Computed values

reaction cyclo[CH2CH2CH2CHCH]* → cyclo[CH2CH2CHCHCH]* + H* on Mo/Si-terminated tetragonal MoSi2(110) by optB88-vdW//rev-vdW-DF2 (remark: the same calculation in rev-vdW-DF2 missed its lab check) -> E_a from the adsorbed reactant 0.70 eV, transition-state energy relative to the gas-phase reactant -0.43 eV
*SiH3SiHSiH3 → *SiH3SiH + *SiH3 on the Si-terminated (111) facet of NiSi2 by RPBE//rev-vdW-DF2 -> E_a from the adsorbed reactant 0.68 eV
dissociation of SiI3CH3* into SiI2CH3* and I* on the Si-terminated TiSi(210) surface (lattice parameters b < c < a) by optB88-vdW//rev-vdW-DF2 (remark: the same calculation in rev-vdW-DF2 missed its lab check; an adsorbate has partly split; the saddle is mainly another motion than the bond's breaking; the top lies below the separated reactants or products) -> E_a from the adsorbed reactant -0.01 eV
reaction Cu(dmap)2* → Cu(CH3N(CH3)CH2C(CH3)O)(dmap)* + H* on Al-terminated θ-CuAl2(001) precovered with 1.1 dmap per nm², 1.83 nm² cell, dmap: 1-dimethylamino-2-propoxide by optB88-vdW//rev-vdW-DF2 (remark: the same calculation in rev-vdW-DF2 missed its lab check on clean surfaces' barriers; the surface itself rearranges) -> E_a from the adsorbed reactant 1.50 eV, transition-state energy relative to the gas-phase reactant -3.17 eV
CHNH(ads) → HCN(ads) + H(ads) on Si-terminated TaSi2(10-12) by rev-vdW-DF2 (remark: this method missed its lab check; the surface itself rearranges) -> E_a from the adsorbed reactant 1.08 eV
the reaction CH2CN* → CH2* + CN* on Co/Si-terminated CoSi(100) by optB88-vdW//rev-vdW-DF2 (remark: the same calculation in rev-vdW-DF2 missed its lab check) -> E_a from the adsorbed reactant 1.01 eV
the reaction CH3C(O)CCHC(CCH)CH(C)CH2* → CH2CH(C)C(CCH)CHC* + CH3CO* on Ru(10-15) by rev-vdW-DF2 (remark: this method missed its lab check) -> E_a from the adsorbed reactant 0.65 eV
AlBr3* -> AlBr2* + Br* on γ-TiAl(110) with Al termination by r²SCAN+rVV10//rev-vdW-DF2 (remark: the same calculation in rev-vdW-DF2 missed its lab check; the slab's lower magnetic state isn't used) -> E_a from the adsorbed reactant 0.10 eV, transition-state energy relative to the gas-phase reactant -2.13 eV